La₂CrGa₆ (#225); HSE06 (remark: not the ground state; doubtful); electronic density of states near the Fermi level (within about 0.2 eV): 0.316 states/eV per atom
Y₆MoSb₂ (#189); LDA; electronic density of states near the Fermi level (within about 0.2 eV): 0.777 states/eV per atom
Ta₅W₄Pt(1 0 1) surface (#123), 12.7 Å thick layer; PBEsol; electronic density of states near the Fermi level (within about 0.2 eV): 0.796 states/eV per atom
BaAl₂Ge₂(1 0 1) surface (#139), 12.1 Å thick layer; PBEsol; electronic density of states near the Fermi level (within about 0.2 eV): 0.281 states/eV per atom
Zr₃TaSe₈ (#12), two-dimensional crystal, 1 ML; r²SCAN+D3(BJ)-ATM; electronic density of states near the Fermi level (within about 0.2 eV): 0.308 states/eV per atom
Mg₂YCu₂Ge₂ (#166); LDA; electronic density of states near the Fermi level (within about 0.2 eV): 0.221 states/eV per atom
Ba₃Pd₂Ga₂(1 0 0) surface (#71), 8.7 Å thick layer; r2SCAN; electronic density of states near the Fermi level (within about 0.2 eV): 0.738 states/eV per atom
SrMgPtGa₂ (#44); HSE06; electronic density of states near the Fermi level (within about 0.2 eV): 0.453 states/eV per atom
La₅Ag₃(1 1 0) surface (#123), 5.3 Å thick layer; HSEsol; electronic density of states near the Fermi level (within about 0.2 eV): 1.032 states/eV per atom
ZrNiCuSi2 (I-4m2), (100) surface, 5.6 Å film; LDA; electronic density of states near the Fermi level (within about 0.2 eV): 0.942 states/eV per atom
ScZr₄N₅, (110) slab, film thickness ~10 Å, {210}-oriented with respect to the parent cubic axes, O in place of the outermost N; r2SCAN; electronic density of states near the Fermi level (within about 0.2 eV): 0.420 states/eV per atom
W₂CoPt(1 0 0) surface (#139), 3.8 Å thick layer; HSE03+SOC; electronic density of states near the Fermi level (within about 0.2 eV): 0.725 states/eV per atom
Y2Pd2In, (100) film, about 8 Å thick, with Cu for the outermost Pd; r2SCAN; electronic density of states near the Fermi level (within about 0.2 eV): 0.633 states/eV per atom
Sr₂Cu₂CoO₂S₂(1 0 0) surface (#139), 7.6 Å thick layer; LDA; electronic density of states near the Fermi level (within about 0.2 eV): 0.438 states/eV per atom; spin polarization around the Fermi energy: -79.25 %; largest single-site spin moment (m_max): 2.161 μ_B
Fe₂Co₂PtNi(10-10) surface (#164), 14.0 Å thick layer; PBEsol; electronic density of states near the Fermi level (within about 0.2 eV): 0.784 states/eV per atom; spin polarization around the Fermi energy: -54.10 %; largest single-site spin moment (m_max): 2.947 μ_B
Ti5V7 (P-3m1), (10-10) surface, 4.3 Å film; r2SCAN; electronic density of states near the Fermi level (within about 0.2 eV): 1.557 states/eV per atom